Calculated properties

Task: estimate the r²SCAN+rVV10 result for Bi2Po3 in R-3m.
Answer: ΔEf -0.16 eV atom⁻¹

Q: What does r²SCAN+rVV10 give for Na2SnBi in P4/mmm?
A: The ΔEf is -0.29 eV atom⁻¹.

Task: estimate the hybrid DFT (HSE06) result for Bi4Al2Ba3 in C2/c.
Answer: ΔEf -0.74 eV atom⁻¹

Q: What does DFT (r2SCAN) give for Ba7ThB6O18 in R-3?
A: The ΔEf is -3.10 eV atom⁻¹.

Task: estimate the r²SCAN+rVV10 result for VTl5O5 in I-4.
Answer: ΔEf -1.32 eV atom⁻¹

Task: estimate the DFT (r2SCAN) result for Sc3B3N in P-3m1 (spin-paired calculation).
Answer: ΔEf -1.17 eV atom⁻¹

Task: estimate the DFT (r2SCAN) result for LiVAu6 in Fm-3m.
Answer: ΔEf -0.19 eV atom⁻¹

Task: estimate the r²SCAN+rVV10 result for Ge5Se4S in C2/m.
Answer: ΔEf -0.16 eV atom⁻¹

Q: What does DFT (r2SCAN) give for SrGeN2 in P2_1/c?
A: The ΔEf is -0.70 eV atom⁻¹.

Q: What does DFT (r2SCAN) give for SnTiO4 in Cmmm?
A: The ΔEf is -2.57 eV atom⁻¹.

Task: estimate the DFT (r2SCAN) result for Ti3Bi4O12 in I-43d.
Answer: ΔEf -2.26 eV atom⁻¹

Task: estimate the HSE06+D3 result for TiZnCu2Te4 in I-42m.
Answer: ΔEf -0.32 eV atom⁻¹